Computed values

| crystal | case | method | remark | highest harmonic normal-mode frequency of the gas species with the glass network fixed [cm-1] | harmonic vibrational frequency of the guest's 2nd highest mode with the glass atoms frozen [cm-1] | harmonic vibrational frequency of the guest's 3rd highest mode with the glass atoms frozen [cm-1] | guest harm. vib. freq. (4th highest, glass fixed) [cm-1] | guest harm. vib. freq. (5th highest, glass fixed) [cm-1] | guest harm. vib. freq. (6th highest, glass fixed) [cm-1] |
|---|---|---|---|---|---|---|---|---|---|
| a-GeSe2 | one NH3 molecule, static geometry at the minimum-energy site of one simulation cell, centre 2.51 Å from the closest atom of the guest-free glass, closest contact N···Se = 2.71 Å | r2SCAN+rVV10 | a learned potential made the glass; counted from a lower form of the glass | 3550 | 3520 | 3410 | 1620 | 1620 | 1070 |